Calculated properties

[RPBE//r2SCAN+rVV10] H-saturated Si(110) (one H bonded to each top Si atom) after 6.4 H per nm² has been adsorbed, 1.25 nm^2 surface supercell (remark: a rebuilt layer, which a real surface needn't reach; r2SCAN+rVV10 missed its lab check on level shifts): vacuum level offset between the modified and unmodified surfaces (modified minus unmodified), referenced to the bulk-like region of the slab = 0.05 eV